DFT results

r2SCAN gives an O atom (bonded to 1 In and 2 Ga; 3.01 Å from the defect) (the lower in coupling of 2 such) at interstitial H (charge -1; as H on metal; nearest metals Ga at 1.5 Å, In at 2.5 Å, Ga at 2.8 Å, Ga at 2.9 Å and Ga at 3.2 Å) in In-Ga-O in the amorphous phase (In:Ga at. ratio 1:5) (remark: such values missed their lab check; a learned potential made the glass; usually not the lowest form at this charge) a ¹⁷O quadrupole coupling C_Q (eQV_zz/h) of 5.28 MHz and an EFG asymmetry parameter η of 0.59. HISS gives the W(In)-Oᵢ associate in IGZO (P2/m) (with its cations ordered, on the In site with 6 O neighbours at a mean 2.19 Å, net spin 1 μB at charge +2 and 0 μB at charge +1, in a metastable form at charge +2) (remark: one charge is never the lowest (negative U); such values missed their lab check) an emission linewidth at 0 K for electron capture by the +2 charge state of 0.50 eV. rev-vdW-DF2 gives the band of the O-H stretch of hydrogen-bonded OH bonded to Hf (one mode per cell) at the reacting site before the step O-Hf(C5H5)(NMe2)(OH)* + H2O → O-Hf(C5H5)(OH)2* + HNMe2 (earlier: HfCp(NMe2)3 binds at O-H and loses NMe2 as HNMe2, then H2O replaces the grafted group's NMe2 with OH, releasing HNMe2) on α-cristobalite SiO₂(101) with a single-silanol density of 4.9 nm⁻² (1.6 nm² cell) an average length of the stretching bonds of 0.980 angstrom. PBEsol ΔSCF on r²SCAN+rVV10 geometries predicts that a C atom (bonded to 3 H and C; one of 4 alike) of intact adsorbed SiH2(NEt2)2 on hydroxylated m-ZrO₂(1̄11) at a bridging OH coverage of 4.5 nm⁻² (coverage 0.75 per nm²) (remark: its lab check passed, but had no case like this; a bond of the surface opens) has a C 1s binding energy (referenced to the vacuum level of the adsorbate-free surface, calibrated to one measured line) of 289.59 eV. r2SCAN gives Mnᵢ in PZO (Pbam) (remark: a lower state may be missing) an unpaired-spin count for q = +4 of 3, an unpaired-spin count for q = +3 of 4, an unpaired-spin count for q = +2 of 3, an unpaired-spin count for q = +1 of 4, an unpaired-spin count for q = 0 of 3 and an unpaired-spin count for q = -1 of 4. r²SCAN+rVV10 predicts that a 4-atom Ru cluster on bare rutile TiO2(110) (lowest form found, unreacted with the surface) (remark: this method missed its lab check; the intact adatom is only metastable; depends on the slab's thickness) has a per-atom dissociation energy of the supported cluster into isolated adatoms of 1.48 eV and an E_(N−1) + E1 − EN (adsorbed clusters and isolated adatom) of 2.10 eV. DD-PBE0 on HSE06 geometries predicts that Ca(Ga) in monoclinic gallium(III) oxide (charge 0, spin 1/2, on the Ga site with 6 O at a mean 2.00 Å, about C1 symmetry, nucleus: Ga with 6 O at 1.93 to 2.08 Å, 3.51 Å from the atom with the most spin) has a nuclear quadrupole coupling constant (NQCC) of gallium-69 of 8.26 MHz and an atomic spin population (Voronoi partitioning) of -0.001 electrons. DD-PBE0 on HSE06 geometries predicts that Cd on Sn's site in rutile SnO2 (P42/mnm) (charge -1, spin 1/2, about C2h symmetry, nucleus: Sn with 6 O at 2.06 to 2.07 Å, 4.21 Å from the atom with the most spin, mean of 4 alike) (remark: the isotropic part lacks core polarization) has a Fermi contact term of the ¹¹⁹Sn hyperfine interaction of 17.5 MHz and a ¹¹⁹Sn dipolar hyperfine coupling T (A∥ = a_iso + 2T) of 0.21 MHz. ωB97M-V/SMD//B3LYP-D4 with no outer waters gives aqueous [Au(C2H4NO2)2]⁺ (square planar, singlet, ligand bound by 2 amine N and 2 carboxyl O; ligand, in any protonation state: glycinate) a net atomic charge of gold from intrinsic atomic orbitals of 1.43 e, a mean intrinsic atomic orbital charge per glycinate ligand of -0.22 e and an intrinsic atomic orbital (IAO) charge of the most positive hydrogen of 0.380 e. r2SCAN gives As substituting for Si at the metastable form of the coincidence interface of C54 TiSi2(001) with N-terminated wurtzite AlN(000-1) (substituting on the most compressed Si site, one solute atom per 0.79 nm², matched at 4:9 surface cells, rotated by 0.1°, AlN strained by 2.5% and 1.9%, with a the shortest axis and c the longest) (remark: not checked against measurements; an idealized interface, with no sites tried inside the AlN; the clean interface may be only metastable) a solute binding energy relative to a substitutional site in bulk TiSi₂, negative if bound of -0.06 eV. r2SCAN gives Ru diffusion along the Σ3(112)[11̄0] symmetric tilt GB in fcc Cu (remark: this method missed its lab check) an activation enthalpy of diffusion in the [11̄0] direction, including any defect formation enthalpy of 1.48 eV and an activation enthalpy of diffusion in the [111̄] direction, including any defect formation enthalpy of 1.81 eV. r²SCAN+rVV10 predicts that the band of the bend of GeH bonded to Ge and two Si (4 modes per cell) at the reacting site before the step BH3(g) + H* → BH2* + H2(g) (at a surface Ge atom next to Ge) on hydrogen-terminated Si(001) 2×1 surface (2.4 nm² cell) (remark: not checked against measurements) has a per-cell infrared absorption intensity for light polarized normal to the surface of 0.2 km/mol. DD-PBE0 on HSE06 geometries predicts that the N(O)-Hᵢ associate in θ-aluminum oxide (C2/m) (charge +1, spin 1/2, on the O site with 3 Al at a mean 1.79 Å, about C1 symmetry, nucleus: Al with 3 O at 1.75 to 1.79 Å and 1 N at 1.83 Å, 1.83 Å from the atom with the most spin) (remark: this charge is never the stable one) has a ²⁷Al quadrupolar coupling constant of 5.80 MHz and an atomic spin population (Voronoi partitioning) of 0.004 electrons. LDA gives a perovskite cell of 8 BaTiO₃ units with co-substitution of 3 Ba by La and 3 Ti by Al (one quasi-random cell, stress-free, space group Cm, pseudocubic axes a ≤ b ≤ c, single domain at 0 K and fixed strain) (remark: the same calculation in r2SCAN+rVV10 missed its lab check; functionals disagree over twofold along one direction; the cell is polar, so this may be a frozen ferroelectric's response) an average static dielectric constant of 110, a static dielectric tensor component εaa of 52.9, a total (electronic + ionic) dielectric constant along b of 138 and a static permittivity parallel to the c axis of 138. PBEsol ΔSCF on r²SCAN+rVV10 geometries gives a Cl atom (bonded to Mo; one of 2 alike) of intact adsorbed MoO2Cl2 on amorphous HfO₂ with 6.7 F atoms/nm² (coverage 0.84 per nm²) (remark: its lab check passed, but had no case like this; one small patch, and a learned potential made the glass; the surface is metastable, as it has a lower form; at best metastable, as a reacted form is lower; less sure, as electrons probably drifted into a level that the hole pulls down) a Cl 2p3/2 binding energy (referenced to the vacuum level of the adsorbate-free surface, calibrated to one measured line) of 205.89 eV. HSE06 on r²SCAN geometries gives an O atom (bonded to 1 In and 2 Ga; 2.36 Å from the defect) at an O vacancy with one H 2.6 Å away (charge -1; as H on metal; the missing O was bonded to 3 In; the metals nearest to the vacant site are In at 1.5 Å, In at 2.0 Å, In at 2.3 Å, Ga at 3.1 Å and Zn at 3.2 Å) in amorphous phase of In-Ga-Zn-O with 2:3:1 cation stoichiometry (remark: such values missed their lab check; a learned potential made the glass; metals trap two of the electrons, and in HSE06 such forms are almost never as stable as charge +1) a ¹⁷O quadrupole coupling C_Q (eQV_zz/h) of 5.16 MHz. optB88-vdW//rev-vdW-DF2 predicts that MoCp(CO)2(NO) adsorbed on Mo(321) precovered with 10.8 NH per nm² (1.67 nm² cell) (remark: the same calculation in rev-vdW-DF2 missed its lab check on clean surfaces; the surface itself rearranges; an adsorbed state may be short-lived; it may split as it lands; it binds differently on the clean surface) has a change in E_ads with respect to the pristine surface (positive = less strongly bound) of 4.22 eV. rev-vdW-DF2 predicts that Al(CH3)3 adsorbed on Al-terminated γ-TiAl(110) precovered with 3.7 CH3CH(CH3)O per nm² (1.37 nm² cell) (remark: an adsorbed state may be short-lived; it may split as it lands; the search may have missed a lower arrangement of the layer) has an aluminum–carbon bond length in the adsorbate of 1.97 angstrom. r2SCAN predicts that an O atom (bonded to 2 Ga and 1 Zn; 2.48 Å from the defect) at an O vacancy holding one H (charge -1; as H on metal; the missing O was bonded to 2 Ga and 1 Zn; nearest metals Ga at 1.5 Å, Ga at 1.7 Å, Zn at 2.3 Å, Ga at 3.2 Å and Ga at 3.3 Å) in amorphous phase of In-Ga-Zn-O with 1:3:2 cation stoichiometry (remark: such values missed their lab check; a learned potential made the glass; metals trap two of the electrons, and in HSE06 such forms are almost never as stable as charge +1) has a ¹⁷O quadrupole coupling C_Q (eQV_zz/h) of 5.04 MHz and an EFG asymmetry parameter η of 0.35. PBEsol on HSE06 geometries gives the Mg(B)-V(N) associate in hexagonal boron nitride (at the measured lattice, charge +1, spin 1/2, about Cs symmetry, nucleus: B with 3 N at 1.44 to 1.45 Å, 3.78 Å from the atom with the most spin, mean of 2 alike) an isotropic hyperfine parameter a for ¹¹B of 3.61 MHz, a ¹¹B anisotropic hyperfine constant b (A∥ = a + 2b) of 0.83 MHz, a ¹¹B quadrupolar coupling constant CQ of 3.45 MHz and an atomic spin population (Voronoi partitioning) of 0.004 electrons. r²SCAN+rVV10 on rev-vdW-DF2 geometries gives an ordered monolayer of the phosphonic acid C8H19O3P (R-PO(OH)2 → RPO3H* + ½ H2, R = octyl) on bare θ-TaN(0001), ending in Ta (3.84 molecules per nm², 2 per cell) (remark: not checked against measurements) a work function Φ of the uncoated substrate of 5.24 eV. LAK on r²SCAN geometries predicts that an O atom (bonded to 1 Ga and 3 Zn; 2.62 Å from the defect) at an O vacancy (charge 0; the missing O was bonded to 2 Ga and 1 Zn; nearest metals Ga at 1.3 Å, Ga at 1.5 Å, Zn at 2.6 Å, Zn at 3.1 Å and Zn at 3.1 Å) in amorphous Ga-Zn oxide (Ga:Zn = 1:5) (remark: such values missed their lab check; a learned potential made the glass) has a ¹⁷O quadrupole coupling C_Q (eQV_zz/h) of 2.72 MHz. HSE06 predicts that the Ca(Al)-Hᵢ associate in aluminum nitride (charge +1, spin 1/2, about C1 symmetry, nucleus: N with 4 Al at 1.85 to 1.90 Å, 2.82 Å from the atom with the most spin) has a p-orbital spin population in the atom's PAW sphere of 0.042 electrons. PBE0-D3(BJ) on r²SCAN+rVV10 geometries predicts that the reaction Si-N + H2 → Si-H + H-N of one molecule with one Si-N bond in amorphous Si₄₆N₃₂C₂₆H₂₈ (SiCN:H, [H] = 21 at.%) (at one 1.79 Å bond picked as typical, with the attacked Si bonded to 4 N, and the leaving N to 3 Si at angles of 115° and 124° to the bond) (remark: the same calculation in r2SCAN+rVV10 missed its lab check on reaction energies; the glass is a bond-switching model; this glass's gap and easiest reactions may be those of defects) has a ΔEr with respect to the isolated gas molecule and the empty glass host (exothermic if < 0) of 1.20 eV.